Simulation summary

Compound	Space group	System	Functional	Volume [Å³ per atom]
tetragonal Pb4CdTe5	I4/mmm, No. 139	+2% equibiaxial strain in (001)	PET-OMAD-S (machine-learned potential)	33.4